Computed values

amorphous InGaZnO4, Zn atom (bonded to 4 O; 2.67 Å from the defect) at interstitial H (charge -1; as H on metal; nearest metals Ga at 1.7 Å, Zn at 1.7 Å, Zn at 2.7 Å, Ga at 3.3 Å and Ga at 3.3 Å)
functional: r2SCAN meta-GGA
remark: not checked against measurements; a learned potential made the glass; usually not the lowest form at this charge; includes a lasting rearrangement of the glass; without the cell's charged background, about 0.2 eV higher per unit of positive charge; with the core hole its sign may differ
initial-state Zn 1s core-level shift (CLS) from the mean Zn binding energy in the defect-free film: 0.31 eV
Zn 1s binding energy shift without final-state effects, relative to the same atom in the absence of the defect: -0.06 eV

Au (space group No. 225), free-standing (111) nanofilm (thickness 5 nm), 21-layer slab
functional: PBEsol on rescaled r2SCAN geometries
remark: this method missed its lab check on elements' work functions
Φ: 5.30 eV

monoclinic HfO2 (space group P21/c), Nb on Hf's site next to S on O's site, charge -1, spin 1, on the O site with 3 Hf at a mean 2.08 Å, about C1 symmetry, nucleus: Nb with 6 O at 2.16 to 2.25 Å and 1 S at 2.34 Å, part of the defect and with the most spin
functional: HSE06 hybrid DFT
remark: transition-metal guests' couplings missed their lab check; much of the isotropic part may be the PAW potential's error; the PAW potential put a test molecule's isotropic part far off; the orbital term is left out, and may be large
⁹³Nb HFC principal value (smallest in magnitude): -178 MHz
principal component of A(⁹³Nb) with the second-largest absolute value: -249 MHz
largest-magnitude principal value of the ⁹³Nb hyperfine tensor: -257 MHz
core-polarization contribution to the ⁹³Nb isotropic hyperfine coupling constant: -41.0 MHz

the aqueous cleavage of the Ga-O bond of Ga(OH)2(H2O)-OGa(OH)2(H2O) (a cluster model of Ga2O3) by HBr, 3 further explicit waters, etchant at 1 mol/L, its parts already together, a path on which the metal first binds the new group
functional: ωB97M-V/SMD//B3LYP-D4
remark: this method missed its lab check; includes the metal's uptake of water; the metal may hold too few waters; forms with a further bridge, which can be much lower, were left out
ΔG of the reactant complex vs. separated reactants (25 °C): -41.4 kJ/mol
Gibbs free energy of the first transition state (Ga-Br bond formation and H transfer) relative to the separated reactants at 25 °C: -29.8 kJ/mol

Si diffusion along the Σ19 (331)[1-10] symmetric tilt grain boundary in fcc Al
functional: r2SCAN meta-GGA
remark: this method missed its lab check
Si_Al–V_Al pair migration barrier along [11̄0]: 0.56 eV
Si_Al–V_Al pair migration barrier along [116̄]: 1.00 eV
Em of the Si interstitial/interstitialcy along [11̄0]: 0.27 eV
Em of the Si interstitial/interstitialcy along [116̄]: 1.08 eV

Ru(cymene)(chd) + CH₃ → Ru(cyclo[C(CH(CH₂)(CH₃))CHCHC(CH₃)CHCH])(chd) + CH₄ in the gas phase, chd: 1,3-cyclohexadiene, cymene: p-cymene
functional: ωB97X-D3(BJ)
ΔS‡(298 K, 1 bar) relative to separated reactants on the doublet surface: -130.9 J/(mol K)
ZPE(TS) − ΣZPE(isolated reactants) for the doublet path: -4.0 kJ/mol

4-atom Nb cluster on α-cristobalite SiO₂(101) with 4.9 F per 100 Å², minimum-energy configuration found, non-reacted with the surface
functional: rev-vdW-DF2
remark: the same calculation in r2SCAN+rVV10 missed its lab check; rests on an intact structure that is metastable against reacting with the surface
Eb/n relative to isolated adatoms (positive = attractive): 3.78 eV
adatom detachment energy (one atom, final state an isolated adatom): 5.02 eV
E/atom above the bulk metal: 3.11 eV
fragmentation energy into adsorbed clusters of 2 and 2 atoms: 4.86 eV

wurtzite GaN (space group P63mc), F on N's site next to S on N's site, net spin 0 μB at charge +3 and 1 μB at charge +2, in a metastable form at charge +3
functional: DD-r2SCAN
remark: one charge is never the lowest (negative U); the pair isn't bound at some charges; one vibration describes it poorly; such values missed their lab check
dimensionless Huang–Rhys coupling constant S for the defect relaxing in charge state +3 from its charge +2 geometry: 52
effective mode energy in charge state +3, one-dimensional +3/+2 configuration coordinate: 27 meV
effective mode energy in charge state +2, one-dimensional +3/+2 configuration coordinate: 30 meV
free-to-bound emission linewidth at 0 K (hole capture in charge state +2): 0.48 eV

Ga-Zn-O in the amorphous phase (Ga:Zn at. ratio 5:1), O atom (bonded to 3 Ga; to 3 Ga and 1 Zn without the defect; 3.72 Å from the defect) at interstitial H (charge -1; as H on metal; nearest metals Ga at 1.5 Å, Zn at 2.0 Å, Ga at 3.0 Å, Ga at 3.3 Å and Ga at 3.3 Å)
functional: LAK on r2SCAN geometries
remark: such values missed their lab check; a learned potential made the glass; usually not the lowest form at this charge; includes a lasting rearrangement of the glass; the sign means little, as η is near 1
¹⁷O quadrupole coupling constant (C_Q): -4.33 MHz

Ga-Zn-O in the amorphous phase (Ga:Zn at. ratio 2:1), O atom (bonded to 1 Ga and 2 Zn; 3.51 Å from the defect) at interstitial H (charge -1; as H on metal; nearest metals Ga at 1.6 Å, Zn at 2.5 Å, Zn at 3.0 Å, Zn at 3.1 Å and Zn at 3.2 Å)
functional: r2SCAN meta-GGA
remark: not checked against measurements; a learned potential made the glass; usually not the lowest form at this charge; without the cell's charged background, about 0.2 eV higher per unit of positive charge; with the core hole its sign may differ
initial-state O 1s core-level shift (CLS) from the mean O binding energy in the defect-free film: -0.41 eV
O 1s binding energy shift without final-state effects, relative to the same atom in the absence of the defect: -0.15 eV

LiF surface with (100) orientation, reaction Li(en)* + F* → Li vacancy + LiF(en)(g) (en = ethylenediamine) at a top Li atom (originally bonded to 5 F), surface area of 1.18 nm² per cell
functional: ωB97M-V//r2SCAN+rVV10
remark: not checked against measurements
energy cost of releasing the etch product from the surface into the gas phase: 3.43 eV

4H-SiC, point defect Re(Si), 4H polytype, charge +2, spin 1/2, on the quasi-cubic site of Si, about C1 symmetry, nucleus: Si with 4 C at 1.87 to 1.92 Å, 3.17 Å from the atom with the most spin
functional: HSE06 hybrid DFT
site spin magnetisation (Voronoi-cell integration): 0.025 electrons
spin-up minus spin-down s occupation in the atom's PAW sphere: 0.005 electrons
site-projected net spin of p character (PAW sphere): 0.014 electrons
d contribution to the site's PAW-sphere spin magnetisation: 0.001 electrons

decomposition of Ti(CH₃)Cl₃* to TiCl₃* + CH₃* on C54-structured TiSi₂(111) with Si termination and a precoverage of 17.6 Ti/nm², in-plane cell area 1.36 nm²
functional: harmonic transition-state theory on optB88-vdW//rev-vdW-DF2
remark: the same calculation in rev-vdW-DF2 missed its lab check on clean surfaces' barriers; may be too fast, as any rise to the separated fragments isn't counted
log10 of the reactive uptake coefficient per gas-surface collision at T = 300 °C: 0.0

TaN (space group P-62m), B trapped at a vacancy of Ta, the lowest of the inequivalent Ta sites
functional: r2SCAN meta-GGA
remark: not checked against measurements; includes the vacancy's move to another kind of site
common logarithm of the vacancy content per matrix atom that puts half of the B in B–vacancy complexes at 100 °C: -31.8
common logarithm of the vacancy content per matrix atom that puts half of the B in B–vacancy complexes at 400 °C: -17.7
common logarithm of the vacancy content per matrix atom that puts half of the B in B–vacancy complexes at 800 °C: -11.1

the reactant complex of the gas-phase protolysis Nb((CH3)3CN)(N(CH3)2)3 + CH3OH → Nb((CH3)3CN)(N(CH3)2)2(CH3O) + HN(CH3)2, singlet
functional: PW6B95-D3(BJ)//ωB97X-D3(BJ)
remark: not checked against measurements
relative enthalpy at 298 K (vs. separated reactants): -28.7 kJ/mol

HBr-covered Cu₂O(111) (0.8 HBr/nm², initially bare), reaction HBr(g) → HBr(surface, split or whole), surface area of 1.24 nm² per cell
functional: RPBE//r2SCAN+rVV10
remark: not checked against measurements; a rebuilt layer, which a real surface needn't reach; its electronic state is in doubt
integral reaction energy at this coverage, averaged from zero coverage: -2.19 eV

bare α-Al2O3(0001), reacted SiCl2 (split into Si (on O) and 2 × Cl (on Al)), coverage 0.73 per nm²
functional: r2SCAN on r2SCAN+rVV10 geometries
remark: other products may be lower
adsorbate-induced VL shift vs. the surface before adsorption: 1.53 eV

alpha-quartz GeO₂ (space group No. 152), point defect Rh(Ge)
functional: r2SCAN meta-GGA
remark: this charge state isn't settled
Bader charge of the Rh atom in charge state +3: 2.04 e
Bader charge of the Rh atom in charge state -1: 1.36 e

amorphous multicomponent oxide with In, Ga and Zn cations in a mole ratio of 4:1:1, O atom (neighbours Zn at 1.90 Å (which has 3 O), In at 2.11 Å (5 O), In at 2.14 Å (6 O), In at 2.46 Å (6 O); 2.28 Å from the defect) at an O vacancy (charge +2; the missing O was bonded to 2 In and 1 Zn; nearest metals In at 2.3 Å, Zn at 2.4 Å, In at 2.6 Å, Zn at 2.9 Å and In at 3.1 Å)
functional: r2SCAN ΔSCF
remark: not checked against measurements; a learned potential made the glass; without the cell's charged background, about 0.2 eV higher per unit of positive charge
O 1s XPS binding energy shift vs. the mean over O atoms in the defect-free film: 0.10 eV

In-Ga-O in the amorphous phase (In:Ga at. ratio 1:2), O atom (bonded to 1 In and 3 Ga at 1.88 to 2.39 Å), sample 3, generated by quenching, no defect introduced
functional: HSE06 on r2SCAN geometries
remark: such values missed their lab check; a learned potential made the glass
¹⁷O quadrupole coupling constant (C_Q): 2.70 MHz

AlI* dissociation to Al* and I* on Al-terminated NiAl(100)
functional: optB88-vdW//rev-vdW-DF2
remark: the same calculation in rev-vdW-DF2 missed its lab check
energy barrier for the surface reaction from the adsorbed initial state: 0.28 eV
transition-state energy relative to the gas-phase reactant: -2.47 eV

amorphous In-Ga-Zn oxide (In:Ga:Zn = 2:3:1), O atom (neighbours Ga at 1.85 Å (which has 4 O), In at 2.09 Å (5 O), In at 2.14 Å (5 O)), defect-free, quenched sample 7, 1 eV broadening, energy scale calibrated to ZnO's measured peak
functional: r2SCAN with a full core hole
remark: such values missed their lab check; a learned potential made the glass
oxygen K-edge XAS onset (0.25 Mb cross-section threshold): 531.39 eV
absorption-weighted mean photon energy ⟨E⟩ at the O K edge from 528 to 548 eV: 538.45 eV
location of the 1st of 5 maxima in the O K-edge absorption cross-section: 532.6 eV
energy of the 2nd of 5 peaks in the O K-edge XANES: 537.8 eV
O K-edge XANES peak position (peak 3 of 5): 539.6 eV
photon energy of the 4th of 5 absorption maxima at the oxygen K edge: 544.1 eV

AlSb (space group No. 216), tensile loading in the [110] direction, uniaxial stress state
functional: RPBE
true stress at 15% elongation: 7.79 GPa
true stress at 17.5% elongation: 8.48 GPa
true stress at 20% elongation: 9.00 GPa
true stress at 22.5% elongation: 9.23 GPa
true stress at 25% elongation: 9.18 GPa
true stress at 27.5% elongation: 9.10 GPa

gas-phase abstraction Al(CH3CH(CH3)O)(CH3)2 + F → Al(CH3CH(CH3)O)(CH2)(CH3) + HF
functional: PW6B95-D3(BJ)//ωB97X-D3(BJ)
298 K reaction enthalpy: -145.8 kJ/mol